We ran PET-OMat-S (machine-learned potential) on Pt3PdGeSi3 in Pm (+4.5% biaxial strain in the (100) plane) and found that its volume is 16.3 Å³/atom.